Free carriers (electrons) in ordered Ba0.5Ca0.5Te2 (P4/nbm, no. 125) was studied in r²SCAN + SOC (remark: The undoped crystal's own electrons and holes change the coefficient by 10 μV/K or more up to 10¹⁹ per cm³ at 600 K and up to 10²⁰ at 900 K, and the second set's often at heavier doping and lower temperature too. Those values hang on the gap, and on giving electrons and holes the same relaxation time. r2SCAN usually makes a gap too narrow. HSE06 gives these bands a gap of 0.80 eV), where its peak τ-scaled power factor σS²/τ at 300 K equals 43 ×10¹⁰ W/(m K² s), its peak τ-scaled power factor σS²/τ at 600 K equals 110 ×10¹⁰ W/(m K² s) and its peak τ-scaled power factor σS²/τ at 900 K equals 150 ×10¹⁰ W/(m K² s).
Within r²SCAN + SOC, holes in DySb (Fm-3m, no. 225) (remark: The undoped crystal's own electrons and holes change the coefficient by 10 μV/K or more up to 10²¹ per cm³ at 300 K, up to 10²¹ at 600 K and up to 10²¹ at 900 K, and the second set's often at heavier doping and lower temperature too. Those values, of which some even have their sign reversed, hang on the overlap, and on giving electrons and holes the same relaxation time. r2SCAN can close a real gap. In the DFT code and without spin-orbit coupling, HSE06 gives these bands no gap) is found to have a peak τ-scaled power factor σS²/τ at 300 K of 0.067 ×10¹⁰ W/(m K² s), a peak τ-scaled power factor σS²/τ at 600 K of 0.36 ×10¹⁰ W/(m K² s) and a peak τ-scaled power factor σS²/τ at 900 K of 1.0 ×10¹⁰ W/(m K² s).
Within r²SCAN + SOC, electrons in LiYbBi (Pnma) (remark: The undoped crystal's own electrons and holes change the coefficient by 10 μV/K or more up to 10²⁰ per cm³ at 300 K, up to 10²¹ at 600 K and up to 10²¹ at 900 K, and the second set's often at heavier doping and lower temperature too. Those values hang on the overlap, and on giving electrons and holes the same relaxation time. r2SCAN can close a real gap) is found to have a peak τ-scaled power factor σS²/τ at 300 K of 17 ×10¹⁰ W/(m K² s), a peak τ-scaled power factor σS²/τ at 600 K of 35 ×10¹⁰ W/(m K² s) and a peak τ-scaled power factor σS²/τ at 900 K of 45 ×10¹⁰ W/(m K² s).
Free carriers (electrons) in Zn3InAlO6 (R3m, no. 160) was studied in r²SCAN + SOC, where its peak τ-scaled power factor σS²/τ at 300 K equals 2.1 ×10¹⁰ W/(m K² s), its peak τ-scaled power factor σS²/τ at 600 K equals 5.7 ×10¹⁰ W/(m K² s) and its peak τ-scaled power factor σS²/τ at 900 K equals 9.6 ×10¹⁰ W/(m K² s).
Holes in KAg2PS4 (I-42m) was studied in r²SCAN + SOC, where its (S²σ/τ)_max at T = 300 K subject to abs(S) ≥ 100 μV/K equals 3.1 ×10¹⁰ W/(m K² s).
Within r²SCAN + SOC, free carriers (electrons) in MgHg2CdS4 (I-42m, no. 121) is found to have a peak τ-scaled power factor σS²/τ at 300 K of 1.5 ×10¹⁰ W/(m K² s), a peak τ-scaled power factor σS²/τ at 600 K of 4.1 ×10¹⁰ W/(m K² s) and a peak τ-scaled power factor σS²/τ at 900 K of 7.5 ×10¹⁰ W/(m K² s).
Electrons in alpha-ZrNI (Pmmn) was studied in HSE06 + SOC, where its peak τ-scaled power factor σS²/τ at 300 K equals 6.2 ×10¹⁰ W/(m K² s), its peak τ-scaled power factor σS²/τ at 600 K equals 12 ×10¹⁰ W/(m K² s) and its peak τ-scaled power factor σS²/τ at 900 K equals 17 ×10¹⁰ W/(m K² s).
Within HSE06 + SOC, free carriers (electrons) in Li2P2S6 (C2/m, no. 12) is found to have a peak τ-scaled power factor σS²/τ at 300 K of 6.6 ×10¹⁰ W/(m K² s), a peak τ-scaled power factor σS²/τ at 600 K of 19 ×10¹⁰ W/(m K² s) and a peak τ-scaled power factor σS²/τ at 900 K of 28 ×10¹⁰ W/(m K² s).
Within HSE06 + SOC, holes in Ta2O5 (C2, no. 5) is found to have a (S²σ/τ)_max at T = 300 K subject to abs(S) ≥ 100 μV/K of 14 ×10¹⁰ W/(m K² s).
Within HSE06 + SOC, free carriers (electrons) in BaSrLaBiO6 (P-1, no. 2) is found to have a (S²σ/τ)_max at T = 300 K subject to abs(S) ≥ 100 μV/K of 6.7 ×10¹⁰ W/(m K² s).
Within HSE06 + SOC, free carriers (electrons) in AgBi2RhO6 (R3, no. 146) is found to have a peak τ-scaled power factor σS²/τ at 300 K of 13 ×10¹⁰ W/(m K² s), a peak τ-scaled power factor σS²/τ at 600 K of 32 ×10¹⁰ W/(m K² s) and a peak τ-scaled power factor σS²/τ at 900 K of 45 ×10¹⁰ W/(m K² s).
Within HSE06 + SOC, holes in Ba2PdO3 (Immm) is found to have a peak τ-scaled power factor σS²/τ at 300 K of 8.7 ×10¹⁰ W/(m K² s), a peak τ-scaled power factor σS²/τ at 600 K of 17 ×10¹⁰ W/(m K² s) and a peak τ-scaled power factor σS²/τ at 900 K of 34 ×10¹⁰ W/(m K² s).
Within r²SCAN + SOC, holes in Ca3Ta4O12F2 (R-3m) is found to have a peak τ-scaled power factor σS²/τ at 300 K of 19 ×10¹⁰ W/(m K² s), a peak τ-scaled power factor σS²/τ at 600 K of 34 ×10¹⁰ W/(m K² s) and a peak τ-scaled power factor σS²/τ at 900 K of 38 ×10¹⁰ W/(m K² s).
Free carriers (electrons) in PdGeS (Pca21, no. 29) was studied in r²SCAN + SOC (remark: The undoped crystal's own electrons and holes change the coefficient by 10 μV/K or more up to 10¹⁹ per cm³ at 600 K and up to 10²⁰ at 900 K, and the second set's often at heavier doping and lower temperature too. Those values hang on the gap, and on giving electrons and holes the same relaxation time. r2SCAN usually makes a gap too narrow. HSE06 gives these bands a gap of 0.46 eV), where its peak τ-scaled power factor σS²/τ at 300 K equals 7.2 ×10¹⁰ W/(m K² s), its peak τ-scaled power factor σS²/τ at 600 K equals 26 ×10¹⁰ W/(m K² s) and its peak τ-scaled power factor σS²/τ at 900 K equals 51 ×10¹⁰ W/(m K² s).
Free carriers (electrons) in RbBa4Sb3O (I4/mcm, no. 140) was studied in HSE06 + SOC, where its peak τ-scaled power factor σS²/τ at 300 K equals 43 ×10¹⁰ W/(m K² s), its peak τ-scaled power factor σS²/τ at 600 K equals 57 ×10¹⁰ W/(m K² s) and its peak τ-scaled power factor σS²/τ at 900 K equals 63 ×10¹⁰ W/(m K² s).
Holes in LiNbO2 (R3m) was studied in HSE06 + SOC, where its peak τ-scaled power factor σS²/τ at 300 K equals 3.7 ×10¹⁰ W/(m K² s), its peak τ-scaled power factor σS²/τ at 600 K equals 11 ×10¹⁰ W/(m K² s) and its peak τ-scaled power factor σS²/τ at 900 K equals 27 ×10¹⁰ W/(m K² s).
Electrons in Mg2OSe (Pmmn) was studied in r²SCAN + SOC, where its (S²σ/τ)_max at T = 300 K subject to abs(S) ≥ 100 μV/K equals 3.5 ×10¹⁰ W/(m K² s), its (S²σ/τ)_max at T = 600 K subject to abs(S) ≥ 100 μV/K equals 22 ×10¹⁰ W/(m K² s) and its (S²σ/τ)_max at T = 900 K subject to abs(S) ≥ 100 μV/K equals 51 ×10¹⁰ W/(m K² s).
Within HSE06 + SOC, holes in Ca2MgO3 (Immm, no. 71) is found to have a (S²σ/τ)_max at T = 300 K subject to abs(S) ≥ 100 μV/K of 13 ×10¹⁰ W/(m K² s).
Free carriers (electrons) in MgB2C2 (Cmce, no. 64) was studied in r²SCAN + SOC (remark: The undoped crystal's own electrons and holes change the coefficient by 10 μV/K or more up to 10¹⁸ per cm³ at 900 K, and the second set's often at heavier doping and lower temperature too. Those values hang on the gap, and on giving electrons and holes the same relaxation time. r2SCAN usually makes a gap too narrow. HSE06 gives these bands a gap of 1.85 eV), where its peak τ-scaled power factor σS²/τ at 300 K equals 23 ×10¹⁰ W/(m K² s), its peak τ-scaled power factor σS²/τ at 600 K equals 62 ×10¹⁰ W/(m K² s) and its peak τ-scaled power factor σS²/τ at 900 K equals 97 ×10¹⁰ W/(m K² s).
Holes in SrAgSF (P4/nmm, no. 129) was studied in r²SCAN + SOC, where its peak τ-scaled power factor σS²/τ at 300 K equals 17 ×10¹⁰ W/(m K² s), its peak τ-scaled power factor σS²/τ at 600 K equals 29 ×10¹⁰ W/(m K² s) and its peak τ-scaled power factor σS²/τ at 900 K equals 37 ×10¹⁰ W/(m K² s).
Within r²SCAN + SOC, free carriers (electrons) in ordered W0.5Mo0.5O3 (R3m, no. 160) is found to have a peak τ-scaled power factor σS²/τ at 300 K of 10 ×10¹⁰ W/(m K² s), a peak τ-scaled power factor σS²/τ at 600 K of 37 ×10¹⁰ W/(m K² s) and a peak τ-scaled power factor σS²/τ at 900 K of 64 ×10¹⁰ W/(m K² s).
Within r²SCAN + SOC, holes in Ba4Te2SeS (P2/m, no. 10) is found to have a (S²σ/τ)_max at T = 300 K subject to abs(S) ≥ 100 μV/K of 3.7 ×10¹⁰ W/(m K² s) and a (S²σ/τ)_max at T = 600 K subject to abs(S) ≥ 100 μV/K of 17 ×10¹⁰ W/(m K² s).
Within r²SCAN + SOC, electrons in Cs2PtC2 (P-3m1) (remark: The undoped crystal's own electrons and holes change the coefficient by 10 μV/K or more up to 10¹⁸ per cm³ at 900 K, and the second set's often at heavier doping and lower temperature too. Those values hang on the gap, and on giving electrons and holes the same relaxation time. r2SCAN usually makes a gap too narrow. HSE06 gives these bands a gap of 1.53 eV) is found to have a peak τ-scaled power factor σS²/τ at 300 K of 17 ×10¹⁰ W/(m K² s), a peak τ-scaled power factor σS²/τ at 600 K of 42 ×10¹⁰ W/(m K² s) and a peak τ-scaled power factor σS²/τ at 900 K of 65 ×10¹⁰ W/(m K² s).
Within r²SCAN + SOC, holes in marcasite-type OsTe2 (remark: The undoped crystal's own electrons and holes change the coefficient by 10 μV/K or more up to 10¹⁹ per cm³ at 900 K, and the second set's often at heavier doping and lower temperature too. Those values hang on the gap, and on giving electrons and holes the same relaxation time. r2SCAN usually makes a gap too narrow. HSE06 gives these bands a gap of 1.07 eV) is found to have a peak τ-scaled power factor σS²/τ at 300 K of 14 ×10¹⁰ W/(m K² s), a peak τ-scaled power factor σS²/τ at 600 K of 39 ×10¹⁰ W/(m K² s) and a peak τ-scaled power factor σS²/τ at 900 K of 63 ×10¹⁰ W/(m K² s).
Holes in Tm2NiAs2 (P63/mmc, no. 194) was studied in HSE06, where its peak τ-scaled power factor σS²/τ at 300 K equals 0.0034 ×10¹⁰ W/(m K² s), its peak τ-scaled power factor σS²/τ at 600 K equals 0.051 ×10¹⁰ W/(m K² s) and its peak τ-scaled power factor σS²/τ at 900 K equals 0.052 ×10¹⁰ W/(m K² s).
Holes in ZrTi2O6 (Cm, no. 8) was studied in r²SCAN + SOC, where its peak τ-scaled power factor σS²/τ at 300 K equals 25 ×10¹⁰ W/(m K² s), its peak τ-scaled power factor σS²/τ at 600 K equals 30 ×10¹⁰ W/(m K² s) and its peak τ-scaled power factor σS²/τ at 900 K equals 32 ×10¹⁰ W/(m K² s).
Within r²SCAN + SOC, holes in Ag3VSe3S (R3m, no. 160) (remark: The undoped crystal's own electrons and holes change the coefficient by 10 μV/K or more up to 10¹⁸ per cm³ at 600 K and up to 10¹⁹ at 900 K, and the second set's often at heavier doping and lower temperature too. Those values hang on the gap, and on giving electrons and holes the same relaxation time. r2SCAN usually makes a gap too narrow. HSE06 gives these bands a gap of 1.53 eV) is found to have a peak τ-scaled power factor σS²/τ at 300 K of 16 ×10¹⁰ W/(m K² s), a peak τ-scaled power factor σS²/τ at 600 K of 40 ×10¹⁰ W/(m K² s) and a peak τ-scaled power factor σS²/τ at 900 K of 59 ×10¹⁰ W/(m K² s).
Within r²SCAN + SOC, electrons in Ba3Ti2O7 (Fmm2) is found to have a peak τ-scaled power factor σS²/τ at 300 K of 11 ×10¹⁰ W/(m K² s), a peak τ-scaled power factor σS²/τ at 600 K of 22 ×10¹⁰ W/(m K² s) and a peak τ-scaled power factor σS²/τ at 900 K of 34 ×10¹⁰ W/(m K² s).
Within r²SCAN + SOC, electrons in Bi3In3S8 (R-3m) (remark: The undoped crystal's own electrons and holes change the coefficient by 10 μV/K or more up to 10²⁰ per cm³ at 300 K, up to 10²¹ at 600 K and up to 10²¹ at 900 K, and the second set's often at heavier doping and lower temperature too. Those values hang on the overlap, and on giving electrons and holes the same relaxation time. r2SCAN can close a real gap. HSE06 gives these bands no gap) is found to have a peak τ-scaled power factor σS²/τ at 300 K of 0.12 ×10¹⁰ W/(m K² s), a peak τ-scaled power factor σS²/τ at 600 K of 0.31 ×10¹⁰ W/(m K² s) and a peak τ-scaled power factor σS²/τ at 900 K of 0.53 ×10¹⁰ W/(m K² s).
Within HSE06 + SOC, electrons in RuSbAs (Pmn21) is found to have a peak τ-scaled power factor σS²/τ at 300 K of 7.6 ×10¹⁰ W/(m K² s), a peak τ-scaled power factor σS²/τ at 600 K of 22 ×10¹⁰ W/(m K² s) and a peak τ-scaled power factor σS²/τ at 900 K of 44 ×10¹⁰ W/(m K² s).
Within r²SCAN + SOC, free carriers (electrons) in Ga3AsS3 (Cm, no. 8) is found to have a (S²σ/τ)_max at T = 300 K subject to abs(S) ≥ 100 μV/K of 2.4 ×10¹⁰ W/(m K² s), a (S²σ/τ)_max at T = 600 K subject to abs(S) ≥ 100 μV/K of 12 ×10¹⁰ W/(m K² s) and a (S²σ/τ)_max at T = 900 K subject to abs(S) ≥ 100 μV/K of 30 ×10¹⁰ W/(m K² s).
Free carriers (electrons) in 4H-SiC was studied in HSE06 + SOC, where its (S²σ/τ)_max at T = 300 K subject to abs(S) ≥ 100 μV/K equals 9.0 ×10¹⁰ W/(m K² s) and its (S²σ/τ)_max at T = 600 K subject to abs(S) ≥ 100 μV/K equals 45 ×10¹⁰ W/(m K² s).